DFT results

| compound | space group | case | method | maximum host-atom displacement [Å] |
|---|---|---|---|---|
| CuGe2P3 | No. 44 | P_{i} (q = 0), 30-atom supercell | DFT (r2SCAN) | 0.802 |
| Sn2Zn | No. 225 | Sn_{i} (q = 0), 24-atom supercell | DFT (r2SCAN) | 3.153 |
| AlCuAg2Se4 | No. 82 | O_{i} (q = 0), 32-atom supercell | DFT (r2SCAN) | 0.719 |
| MnCl4 | P2/c | neutral Cl interstitial, 30-atom cell | r2SCAN+rVV10 | 0.595 |